Simulation summary

intermetallic CrRh₄CuGa₂ in P4/mmm, #123, at 2.5 GPa / DFT-PBEsol / D(E) averaged from about 0.4 eV below to about 0.4 eV above EF 0.658 states/eV per atom / highest zone-center phonon frequency of the computed cell 277.3 1/cm / maximum site-projected spin moment 2.313 μB
intermetallic IrCo₂Al₂Ga in I4/mmm, #139 / DFT (LDA) / D(E) averaged from about 0.4 eV below to about 0.4 eV above EF 0.445 states/eV per atom / maximum site-projected spin moment 0.016 μB
LiMg₂Ir₃Ni₃Ga₃ in Imm2, #44 / AM05 / D(E) averaged from about 0.4 eV below to about 0.4 eV above EF 0.341 states/eV per atom
gamma''-NbNi3 in I4/mmm / DFT-PBEsol / D(E) averaged from about 0.4 eV below to about 0.4 eV above EF 0.522 states/eV per atom
intermetallic V₂Cr₂Mo in Amm2, #38 / DFT-r2SCAN / D(E) averaged from about 0.4 eV below to about 0.4 eV above EF 0.726 states/eV per atom / highest zone-center phonon frequency of the computed cell 322.6 1/cm / mixing energy relative to V₂Cr₃ and V₂Mo₃ in the I4/mmm structure 36.47 meV per atom
Li3Ga3SSe5 in Cm / DFT-r2SCAN / D(E) averaged from about 0.4 eV below to about 0.4 eV above EF 0.441 states/eV per atom
FeB-type HfSi in Pnma / AM05 / D(E) averaged from about 0.4 eV below to about 0.4 eV above EF 0.275 states/eV per atom
Sn2S3 in C2/m / r2SCAN-L / D(E) averaged from about 0.4 eV below to about 0.4 eV above EF 0.344 states/eV per atom
pyrite-type silicon diphosphide / LDA (VWN) / D(E) averaged from about 0.4 eV below to about 0.4 eV above EF 0.134 states/eV per atom
MgMnPt2 in Cmmm / r2SCAN+rVV10 / D(E) averaged from about 0.4 eV below to about 0.4 eV above EF 0.260 states/eV per atom / spin polarization near the Fermi level -8.42 % / maximum site-projected spin moment 4.142 μB
layered LiMoO2 in R-3m / DFT-HSE06 / D(E) averaged from about 0.4 eV below to about 0.4 eV above EF 0.188 states/eV per atom
Ta₃AlC₂ MAX phase, at 8 GPa / TM / D(E) averaged from about 0.4 eV below to about 0.4 eV above EF 0.165 states/eV per atom